Calculations on α-B (R-3m) with HISS yield a computed bandgap of 2.27 eV. Measurements on B (phase not stated) find a band gap of 1.55 eV (298 K).
Calculations on orthorhombic Sc5AsSe4 (Immm) with DFT (LDA) yield an electronic density of states near the Fermi level (within about 0.4 eV) of 0.571 states/eV per atom.